DFT results

ZrCu2Sb2O4Se2 (space group I4/mmm) | DFT (r2SCAN) | position of the reflectivity dip: 500 nm | reflectance at the dip minimum: 32 %
Pb3Li2Se4 (space group C2/m) | r2SCAN+rVV10 | electron density-of-states effective mass: 0.41 m_0 | effective density of states at the conduction band edge at 300 K: 6.7e+18 cm⁻³ | energy of the next conduction band above the lowest one: 0.20 eV | valence-band hole effective mass: 0.36 m_0 | m*_DOS,h: 0.64 m_0 | NV (300 K): 1.3e+19 cm⁻³